[transition-state theory on rev-vdW-DF2//r2SCAN+rVV10] clean ruthenium (0001) surface, reaction Rh(acac)3 → C15H20O6Rh* + H* (by C-H scission; Rh(acac)3 = tris(acetylacetonato)rhodium) at a full inhibitor layer of aniline (bound by aniline → C6H6N* + ½ H2; 1.9 per nm²), less one molecule per cell,, 1.57 nm² cell, gas at 10 Pa (remark: not checked against measurements; assumes that the H is carried off; with estimated vibrations): log10 of the site-normalised net rate (s⁻¹) at 150 °C, parallel reactions not considered = 4.1, log10 of the site-normalised net rate (s⁻¹) at 250 °C, parallel reactions not considered = 4.1, log10 of the site-normalised net rate (s⁻¹) at 350 °C, parallel reactions not considered = 3.7